Calculated properties

Se on O's site in tetragonal PbTiO3 (P4mm) (on the 1b site with 1 Ti neighbours at a mean 1.76 Å) was studied in DFT (r2SCAN), where its distance from the Se atom to its nearest neighbour, O (charge +6) equals 1.73 Å, its displacement of the Se atom from the lattice site (charge +6) equals 1.86 Å, its distance from the Se atom to its nearest neighbour, Ti (charge +1) equals 2.45 Å and its displacement of the Se atom from the lattice site (charge +1) equals 0.02 Å.
Within DFT (r2SCAN), selenium replacing oxygen in ordered Hf0.5Zr0.5O2 (P21) (ordered alloy, lattice site 2a, coordination shell Zr ×2, Hf ×1, O ×1 at avg. 2.21 Å) is found to have a distance from the Se atom to its nearest neighbour, O (charge +4) of 1.81 Å, a displacement of the Se atom from the lattice site (charge +4) of 1.25 Å, a distance from the Se atom to its nearest neighbour, O (charge +2) of 1.90 Å, a displacement of the Se atom from the lattice site (charge +2) of 0.17 Å, a distance from the Se atom to its nearest neighbour, Zr (charge 0) of 2.42 Å and a displacement of the Se atom from the lattice site (charge 0) of 0.45 Å.